Calculated properties

orthorhombic Al8Cu2IrRu (C222, no. 21), lead substitutional on aluminum (next to 11 Al, 2 Cu, 1 Ir and 1 Ru), 1 in 24
functional: DFT-r2SCAN
DOS within ~0.4 eV of EF: 0.361 states/eV per atom

rhombohedral AgInSc4Zn2 (R-3m, no. 166)
functional: DFT (LDA)
DOS within ~0.4 eV of EF: 0.922 states/eV per atom